NbMo [#129]; r²SCAN; formation energy per atom: -0.09 eV/atom
La$_{3}$NiSn$_{3}$ [#12]; r²SCAN; formation energy per atom: -0.78 eV/atom
AgSnSi$_{2}$Te$_{6}$ [#15]; r2SCAN+rVV10; formation energy per atom: -0.03 eV/atom
Cs2SCl4 [I4/mmm]; r2SCAN+rVV10; formation energy per atom: -1.44 eV/atom
C4H4N2 [Pna21]; r2SCAN+rVV10; formation energy per atom: 0.04 eV/atom
U(PO$_{4}$)F$_{2}$ [#59]; r2SCAN+rVV10; formation energy per atom: -3.11 eV/atom
FeRh$_{2}$ [#141]; r²SCAN; formation energy per atom: -0.10 eV/atom
Ba$_{4}$CdRe$_{2}$O$_{12}$ [#160]; r²SCAN; formation energy per atom: -2.43 eV/atom
ZrNi8Au3 [R3m]; r²SCAN; formation energy per atom: -0.12 eV/atom
Au$_{3}$(AsF$_{6}$)$_{2}$F$_{6}$ [#14]; r2SCAN+rVV10; formation energy per atom: -1.73 eV/atom
Sc$_{2}$ZrNiCu$_{2}$In$_{3}$ [#38]; r²SCAN; formation energy per atom: -0.44 eV/atom
Y2CuAu3Ge4 [P-4m2]; r²SCAN; formation energy per atom: -0.50 eV/atom